Simulation summary

| crystal | symmetry | system | functional | result |
|---|---|---|---|---|
| AlCaCdKS₄ | Pc | - | DD-r2SCANH with spin-orbit coupling | DD-r²SCANH Eg(min. direct) − Eg(fundamental) 0.04 eV |
| Sc2OSe2 | C2/m | - | r2SCAN+rVV10 | calculated density 4.68 g/cm³; decomposition energy (negative if stable) 51 meV atom⁻¹; cohesive energy (E_coh) 5.90 eV per atom |
| BW | Pnma | - | DFT-r2SCAN | magnetization M 0.00 μB per atom |
| Sr2TiSiN4 | Pca21 | - | DFT-r2SCAN | formation energy -1.41 eV per atom |
| Ga₃Ni₃Si₄ | Im3̄m | - | DFT-r2SCAN | calculated density 6.12 g/cm³; decomposition energy (negative if stable) 84 meV atom⁻¹; cohesive energy (E_coh) 4.37 eV per atom; total density of states (TDOS) at EF 0.16 per eV per atom |
| BaGe₄Hf₄O₂₀Sr₃ | P2 | - | DFT-HSE06 | calculated band-gap energy 5.44 eV |
| Cu7AgP16 | P1 | temperature: 600, bands: hse06, carriers: holes, doping: 19 | r2SCAN's bands fitted to HSE06's (with spin-orbit coupling) | energy gap Eg of the band structure used, at the HSE06+SOC level 1.49 eV |
| MgIr2S4 | Fd-3m | temperature: 300 | Boltzmann equation in the hybrid HSE06 | κl,avg (HSE06, T = 300 K) 33.6 W m-1 K-1; κL along the lowest-κ direction at 300 K (HSE06, BTE) 33.63 W m-1 K-1; max-to-min anisotropy ratio of the phonon thermal conductivity at 300 K from HSE06 BTE calculations 1.00; phonon ⟨Γ/ω⟩ at 300 K (HSE06, BTE) 0.38 %; wave-like tunneling fraction of κL at 300 K from the Boltzmann transport equation with HSE06 0.71 % |